Crystal & Space group & System & Theory & Remark & Electron affinity (EA) [eV] \\
\hline
GeSi4Sn (100) & I-4m2, tetragonal & 4.0 Å film with H-terminated surfaces & optPBE-vdW & - & 3.31 \\
CHf2N4 (10-11) & P-3m1, trigonal & film 11.3 angstroms in thickness & r2SCAN meta-GGA & - & 2.69 \\
Sb5ScSe6Te3 & - & sheet & HSE06 hybrid DFT & doubtful & 3.77 \\
Cu2S3SiTeZn (010) & Cm, monoclinic & film 11.3 angstroms in thickness & r2SCAN meta-GGA & - & 3.87 \\
CdHg4Se2Te3 (11-20) & R3m, rhombohedral & film 4.5 angstroms in thickness & DFT (PBEsol) & - & 3.89 \\
HfS3Se3Sn2 & - & Pb_Sn center (next to 4 S and 2 Se) in a sheet, doped with 16.7% lead & r²SCAN+rVV10 & - & 5.86 \\
Al3As2GaP2 (11-20) & P3m1, trigonal & film 5.9 angstroms in thickness & DFT (PBEsol) & - & 4.58 \\
CdHg2S3 (010) & Cc, monoclinic & film 18.6 angstroms in thickness & HSE06 hybrid DFT & - & 4.83 \\